r²SCAN gives MgMoN2 (space group P63/mmc) (+4.5% biaxial strain in the (10-10) plane, other dimensions held) an energy relative to the unstrained structure of 70.08 meV per atom and an average of the two in-plane principal stresses (tension taken as positive) of 23.22 GPa. GGA-PBEsol gives RbNa₂SbSeS₃ (space group #8) a V/N of 28 Å3/atom.